crystal; symmetry; system; functional; remark; result
tetragonal CoCu2; No. 139; Fe(Cu) center, doped with 5.56% iron; DFT-PBEsol; -; "unit-cell edge length a 2.466 Å; unit-cell parameter c 10.88 Å; average distance from the dopant site to its 12 nearest neighbors 2.498 Å; volumetric strain based on volume per atom -0.054 %"
WVS4; P-6m2; Ta substituting for V, 1 in 4; rev-vdW-DF2; -; "density of states within about 0.4 eV of the Fermi energy 0.320 states/eV per atom; degree of spin polarisation around E_F -13.80 %; total magnetization of the cell 2.588 Bohr magnetons; largest local magnetic moment (spin contribution) 0.683 Bohr magnetons"
tetragonal K3VO4 (tripotassium orthovanadate); No. 121; (100) facet, thickness t = 8.3 Å; DFT-PBEsol; -; electron affinity χ 2.2 eV
Sc2HfGe2; P4/mbm; (100) surface, 7.1 Å film; r²SCAN+SOC; doubtful: it includes the strain energy of another functional's geometry; surface energy γ 1.9 J m-2
tetragonal Au14InZn; No. 123; -; DFT-PBEsol; -; density of states within about 0.4 eV of the Fermi energy 0.316 states/eV per atom
monoclinic As2SrTl2; No. 12; -; DFT-PBEsol; -; atomic volume 29 Å³/atom
(100)-oriented tetragonal Cu2Pd5Sb surface; No. 139; thickness t = 8.1 Å; DFT-HSE06; -; workfunction 4.7 eV
melilite-type CdGe2OS6Sr2; -; -; DFT-PBEsol; -; electron effective mass 0.25 m_e
rhombohedral Co (cobalt metal); No. 166; (0001) facet, thickness t = 6.7 Å; DFT-PBEsol; -; "density of states within about 0.2 eV of the Fermi energy 1.170 states/eV per atom; largest local magnetic moment (spin contribution) 1.882 Bohr magnetons"
monoclinic HfSe3 (hafnium triselenide); No. 11; Cd(Se) center (site 2 of 3), 1/24 substitution; rVV10; -; density of states within about 0.4 eV of the Fermi energy 0.167 states/eV per atom
chalcopyrite CuAlS2; I-42d; O substituting for S, 1 in 16; DFT-r2SCAN; -; "unit-cell edge length a 5.301 Å; unit-cell parameter c 10.36 Å; average distance from the dopant site to its 4 nearest neighbors 2.419 Å; volumetric strain based on volume per atom -0.706 %"
NaLiSiH6; P312; neutral Na-on-Si antisite, 72-atom cell, from the pure elements; DFT-r2SCAN; -; formation energy E_f 7.0 eV
(001)-oriented cubic AsPdS surface; No. 198; thickness t = 11.8 Å; DFT-HSE06; -; computed VBM–CBM gap 0.3 eV
MgAgF4; P21/c; -; DFT-PBEsol; -; atomic volume 13 Å³/atom
tetragonal Mo3Ta2Ti; No. 123; V(Ti)⁰ center, calculated in a cell of 24 atoms; DFT-r2SCAN; -; density of states within about 0.4 eV of the Fermi energy 1.032 states/eV per atom
ZrS3; -; sheet; DFT-HSE06; -; electron affinity χ 4.6 eV